[a learned potential, which relaxed it where DFT didn't] O7Pb2Tl4W in R3: volume after relaxation with a machine-learning potential only = 21.49 Å³ per atom, formation energy from geometry optimization with a machine learning interatomic potential alone = -1.175 eV atom⁻¹, energy above hull after MLIP-only relaxation = 111 meV per atom